DFT results

RPBE ΔSCF on r2SCAN+rVV10 geometries gives a surface W atom (bonded to H and 10 W, and to C and Al of the adsorbate; 0.1 Å above the adsorbate-free surface's top heavy atom) beside reacted AlMe3 (split into CH3Al (on W) and 2 × CH3 (on W)) on clean (110) surface of tungsten (coverage 0.88 per nm²) (remark: its lab check passed, but had no case like this; other products may be lower) a core-level W 4f7/2 binding energy (from the Fermi level, calibrated to one measured line) of 31.34 eV and a core-level W 4f7/2 binding-energy shift (relative to the substrate's own line) of -0.06 eV.